Calculated properties

Compound  Space group  Case  Method  Remark  Result  measured
RbMnI$_3$  No. 2  neutral Li interstitial defect, cell size N$_{atoms}$ = 30  PBEsol  -  calculated max. energy gap near E$_F$ 1.745 eV; calculated HOMO-LUMO energy gap ΔE$_{HL}$ 0.000 eV  -
HfV$_6$Sn$_6$(10-11) surface  No. 191  12.4 Å slab  optPBE-vdW  -  work function 4.5 eV  -
Cu$_5$Sb(010) surface  No. 12  5.6 Å slab  PBEsol  -  surface energy γ 1.3 J/m^2  -
RbLiPbCl$_6$  No. 149  neutral Cl interstitial, cell size N$_{atoms}$ = 27  DD-RSH-CAM  -  calculated max. energy gap near E$_F$ 2.796 eV; calculated HOMO-LUMO energy gap ΔE$_{HL}$ 2.408 eV; net spin magnetic moment per cell 1 μ_B; largest single-site spin moment (m$_{max}$) 0.264 μ_B  -
CrMo$_3$C$_2$N$_2$  No. 156  neutral Mo vacancy (next to 6 C), cell size N$_{atoms}$ = 32  HSE06  -  mean density of states in a window of roughly ±0.4 eV centred on E$_F$ 0.202 states/eV per atom  -
K$_2$NiO$_2$  -  (110)-oriented film, thickness ≈ 11 Å  PBEsol  -  calculated band gap 0.8 eV  -
SrCa7  Fm-3m  Ba substituting for Sr, 1 in 4  HSE06  -  mean density of states in a window of roughly ±0.4 eV centred on E$_F$ 0.947 states/eV per atom  -
HfGe4SiN8  R3m  -  r2SCAN  -  calculated max. energy gap near E$_F$ 1.933 eV; calculated HOMO-LUMO energy gap ΔE$_{HL}$ 1.933 eV  -
Mg$_4$Ag$_2$Cu  No. 166  Al-for-Mg substitution (11-fold site), site fraction 1/16  LDA  -  mean density of states in a window of roughly ±0.4 eV centred on E$_F$ 0.315 states/eV per atom  -
Ta4Rh5In  P4/mmm  (110) surface, 6.1 Å film  WC  doubtful: it includes the strain energy of another functional's geometry  surface energy γ 2.6 J/m^2  -
Ba$_2$CaFeSe$_6$  No. 12  -  HSE06  -  total magnetic moment per atom 0.4 μB/atom  -
ZnCu$_2$Al$_2$Te$_6$  No. 1  -  PET-OMat-S (machine-learned potential)  -  aggregate shear-wave velocity V$_S$ 1.453 km s⁻¹; Debye temperature (elastic) 157.5 K  -
AuCu$_4$(110) surface  No. 87  4.1 Å slab  r2SCAN+SOC  doubtful: it includes the strain energy of another functional's geometry  surface energy γ 1.7 J/m^2  Cu0.8Au0.2 (alloy): mean surface energy = 1.16 J/m² (1123 K)
ordered Ag$_8$Si$_{0.5}$Ge$_{0.5}$  No. 12  -  GFN1-xTB (tight binding)  -  bulk modulus B$_0$ 113 GPa  -
RbGeFBr$_2$  No. 11  neutral Br vacancy, cell size N$_{atoms}$ = 40  LDA  -  net spin magnetic moment per cell 1 μ_B; largest single-site spin moment (m$_{max}$) 0.772 μ_B  -
GeSe2  I-42d  Sc substituting for Ge, 1 in 10  LDA  doubtful: the moment doesn't fit the electron count, so bands are partly filled on this k-mesh  net spin magnetic moment per cell 0.629 μ_B; largest single-site spin moment (m$_{max}$) 0.037 μ_B  -